HfZrMoZn [#99] by r²SCAN -> shear modulus G 41.3 GPa, Young's modulus of elasticity 112 GPa, Poisson's ratio (μ) 0.35, mass density 9.72 g/cm^3, bulk modulus (K) 125 GPa, universal anisotropic index 0.47